Calculated properties

Compound, System, Theory, r(Si–I) for the bond being formed [Å], Mayer bond index for the forming Si-I bond
transition state for the gas-phase ligand-exchange reaction MoH(O)2I + SiH4 → MoH2(O)2 + SiH3I, via the spin-singlet route, ωB97X-D3(BJ), 2.71, 0.63